| Formula | Symmetry | Case | Functional | Remark | Theoretical E_gap [eV] |
|---|---|---|---|---|---|
| CuGePS | R3m, #160 | +1.5% shear strain between [0001] and [1-100] | r²SCAN | doubtful: the gap is so narrow that the bands may be crossed or inverted | 0.02 |